First-principles data

Task: estimate the r²SCAN+rVV10 result for polar o-phase (Pca21) Hf₀.₅Zr₀.₅O₂(001) with RuAl(110) top and bottom contacts shorted together (8 cation planes thick, ordered alloy, CsCl-type RuAl strained to fit the film, abrupt single-domain model, polarization counted from cubic fluorite, with 1/2 O added for each outermost cation at its top interface, polarized toward the top interface, planes counted from the interface that the polarization points away from) (remark: not checked against measurements).
Answer: local cation–anion polar displacement normal to the interface at cation plane 8 0.30 Å